Crystal & Symmetry & System & Functional & Remark & Result \\
\hline
MgCuAl4 & Cmcm & neutral Al vacancy, site 4c at 0 0.57 0.25, Al-rich & DFT-r2SCAN & - & unrelaxed formation energy 0.86 eV; change of net moment 0.0 μB \\
beta-BiNbO4 & - & Va_Nb (q = 0) defect, under Nb-rich conditions, 2i site with fractional coordinates 0.28, 0.66, 0.68 & DFT-r2SCAN & - & unrelaxed formation energy 18.79 eV; change of net moment 1 μB \\
Ta4C3N & Pm-3m, #221 & Va_Ta (q = 0) defect, Ta-rich growth conditions, 3c site at fractional coordinates (0, 0.5, 0.5) & DFT-r2SCAN & - & unrelaxed formation energy 2.41 eV; change of net moment 0.0 μB \\
niobium chromium silicide (Nb4Cr2Si5) & Ibam, #72 & Va_Si (q = 0) defect, Wyckoff position 8j (0.08, 0.57, 0), Si-rich limit & DFT-r2SCAN & - & unrelaxed formation energy 2.38 eV; change of net moment 0.0 μB \\
Na2CuGaF7 & C2/c & neutral Ga vacancy, site 4e at 0 0.75 0.25, Ga-rich & DFT-r2SCAN & ends as Na on Ga's site beside a vacancy of Na & unrelaxed formation energy 13.06 eV \\
Cu3Au-type TaIr3 & - & Va_Ir (q = 0) defect, μ_Ir at the Ir-rich limit & DFT-r2SCAN & - & unrelaxed formation energy 3.40 eV; change of net moment 0.0 μB \\
bismuth indium sulfide (BiIn3S6) & P2_1/m, #11 & Va_In (q = 0) defect, lattice site 2e, (x, y, z) = (0.88, 0.25, 0.03), at the In-rich chemical potential & r²SCAN+rVV10 & - & unrelaxed formation energy 5.83 eV; change of net moment 1 μB \\
ordered In0.125Ga0.875As & F-43m, #216 & Va_As (q = 0) defect, lattice site 16e, (x, y, z) = (0.13, 0.13, 0.13), at the As-rich chemical potential & DFT-r2SCAN & - & unrelaxed formation energy 3.62 eV; change of net moment 0.9 μB \\
Sr4P2Se & Fd-3m & neutral P vacancy, P-rich & r²SCAN+rVV10 & - & unrelaxed formation energy 3.61 eV \\
zirconium nickel phosphide (Zr2NiP) & P2_1/m, #11 & Va_Zr (q = 0) defect, lattice site 2e, (x, y, z) = (0.22, 0.25, 0.42), at the Zr-rich chemical potential & DFT-r2SCAN & - & unrelaxed formation energy 4.10 eV; change of net moment 0.0 μB \\
strontium scandium gallium oxide (Sr2ScGaO5) & Ima2, #46 & Va_Ga (q = 0) defect, μ_Ga at the Ga-rich limit & DFT-r2SCAN & - & unrelaxed formation energy 10.02 eV; change of net moment 1 μB \\
Ba2Zn2As2O & P6_3/mmc, #194 & Va_Zn (q = 0) defect, μ_Zn at the Zn-rich limit & DFT-r2SCAN & - & unrelaxed formation energy 2.90 eV; change of net moment 0.0 μB \\
α-PbO2-type GeO2 & Pbcn & neutral O vacancy, O-rich & DFT-r2SCAN & - & unrelaxed formation energy 5.18 eV; change of net moment 0.0 μB \\
Na4CP2O7·2H2O & P-4, #81 & Va_C (q = 0) defect, μ_C at the C-rich limit & r²SCAN+rVV10 & - & unrelaxed formation energy 4.00 eV; change of net moment 0.0 μB \\
intermetallic BaPt2Ga2 & P2_1/c, #14 & Va_Pt (q = 0) defect, lattice site 4e, (x, y, z) = (0.37, 0.6, 0.89), at the Pt-rich chemical potential & DFT-r2SCAN & - & unrelaxed formation energy 2.49 eV; change of net moment 0.0 μB \\
intermetallic Y5PdAl4 & P4/mmm, #123 & Va_Pd (q = 0) defect, μ_Pd at the Pd-rich limit & DFT-r2SCAN & - & unrelaxed formation energy 2.22 eV; change of net moment 0.0 μB \\
NdRh2B2C & I4/mmm, #139 & Va_Rh (q = 0) defect, μ_Rh at the Rh-rich limit & DFT-r2SCAN & - & unrelaxed formation energy 2.40 eV; change of net moment without 4f moments 0.0 μB \\
tetragonal SrTiO3 & I4/mcm & neutral O vacancy, site 4a at 0 0 0.25, O-rich & DFT-r2SCAN & - & unrelaxed formation energy 6.52 eV; change of net moment 0.0 μB \\
lanthanum tungsten oxide (La2WO6) & Pmn2_1, #31 & Va_O (q = 0) defect, Wyckoff 2a, (x, y, z) = (0, 0.01, 0.54), O-rich chemical potentials & DFT-r2SCAN & - & unrelaxed formation energy 5.86 eV; change of net moment 0.0 μB \\
RuAl6 & Cmcm & neutral Al vacancy, site 8f at 0 0.36 0.1, Al-rich & DFT-r2SCAN & - & unrelaxed formation energy 0.86 eV; change of net moment 0.0 μB \\
Tm2O2S & P-3m1, #164 & Va_Tm (q = 0) defect, μ_Tm at the Tm-rich limit & DFT-r2SCAN & - & unrelaxed formation energy 14.04 eV; change of net moment without 4f moments 1 μB \\
CeRu4As12 & Im-3 & neutral Ce vacancy, Ce-rich & DFT-r2SCAN & - & unrelaxed formation energy 5.76 eV; change of net moment 0.7 μB \\
vanadium cobalt nitride (V4Co2N) & Fd-3m, #227 & Va_Co (q = 0) defect, μ_Co at the Co-rich limit & DFT-r2SCAN & - & unrelaxed formation energy 1.85 eV; change of net moment -1.6 μB \\
C17H15CdNO6 & C2/c, #15 & Va_H (q = 0) defect, 8f site at (0.14, 0.41, 0.91), H-rich conditions & r²SCAN+rVV10 & - & unrelaxed formation energy 2.29 eV; change of net moment 1 μB \\
iron tantalum telluride (FeTaTe3) & P2_1/m, #11 & Va_Te (q = 0) defect, lattice site 2e, (x, y, z) = (0.79, 0.25, 0.0), at the Te-rich chemical potential & r²SCAN+rVV10 & - & unrelaxed formation energy 2.86 eV \\
fergusonite LaNbO4 & C2/c, #15 & Va_O (q = 0) defect, 8f site at (0.24, 0.47, 0.18), O-rich conditions & DFT-r2SCAN & - & unrelaxed formation energy 6.23 eV; change of net moment 0.0 μB \\
strontium ruthenium oxide (SrRu2O6) & P-31m, #162 & Va_O (q = 0) defect, μ_O at the O-rich limit & DFT-r2SCAN & - & unrelaxed formation energy 3.56 eV; change of net moment 0.0 μB \\
ordered Ga0.875Al0.125As & F-43m, #216 & Va_As (q = 0) defect, lattice site 16e, (x, y, z) = (0.88, 0.88, 0.88), at the As-rich chemical potential & DFT-r2SCAN & - & unrelaxed formation energy 4.22 eV; change of net moment 0.9 μB \\
InSb(P2O7)2 & Pna21 & neutral O vacancy, site 4a at 0.24 0.33 0.5, O-rich & DFT-r2SCAN & - & unrelaxed formation energy 4.78 eV; change of net moment 0.0 μB \\
intermetallic IrBi2 & P2_1/c, #14 & Va_Ir (q = 0) defect, μ_Ir at the Ir-rich limit & r²SCAN+rVV10 & - & unrelaxed formation energy 1.53 eV; change of net moment 0.0 μB \\
ordered W0.75Mo0.25 & Immm, #71 & Va_W (q = 0) defect, Wyckoff 2a, (x, y, z) = (0, 0, 0), W-rich chemical potentials & DFT-r2SCAN & - & unrelaxed formation energy 3.51 eV; change of net moment 0.0 μB \\
francium bismuth chloride (Fr3Bi2Cl9) & P-3m1, #164 & Va_Fr (q = 0) defect, Wyckoff 1a, (x, y, z) = (0, 0, 0), Fr-rich chemical potentials & r²SCAN+rVV10 & - & unrelaxed formation energy 5.59 eV \\